DFT results

Crystal	Space group	Method	Atomic volume [Å^3/atom]
monoclinic Ga2SeTe2	Cc	DFT-r2SCAN	30
monoclinic TiHfPb2O6	Cm	DFT-r2SCAN	14